First-principles data

B₂PAs (Pmc2₁), under biaxial strain of +2.4% in the (001) plane, other dimensions fixed; HSE06; calculated band gap: 1.40 eV